DFT results

Compound; Space group; Theory; Calculated least direct gap [eV]; Calculated band gap with spin-orbit coupling [eV]
orthorhombic Si4SeS7; Cccm; DFT-HSE06; 3.26; 3.22
BaSr2Ge4Se; I4/mcm; DFT-HSE06; 0.88; 0.88